We ran r2SCAN ΔSCF on r2SCAN+rVV10 geometries on a C atom (bonded to 3 H and C; one of 3 alike) of intact adsorbed dicobalt hexacarbonyl tert-butylacetylene on adsorbate-free Rh(111) (coverage 1.01 × 10¹⁴ cm⁻²) (remark: not checked against measurements; partly dissociated, with a bond stretched by over 18%; at best metastable, as a reacted form is lower) and found that its initial-state part of the C 1s shift (relative to C bonded to 3 H and C in gaseous CCTBA, after adding the adsorbate-free surface's work function) is 0.23 eV.
We ran r2SCAN ΔSCF on r2SCAN+rVV10 geometries on a C atom (bonded to 3 H and Si; one of 3 alike) of intact adsorbed SiMe3F on adsorbate-free Mo(110) (coverage 0.89 × 10¹⁴ cm⁻²) (remark: not checked against measurements; at best metastable, as a reacted form is lower) and found that its initial-state part of the C 1s shift (relative to C bonded to 3 H and Si in gaseous SiMe3F, after adding the adsorbate-free surface's work function) is 1.04 eV.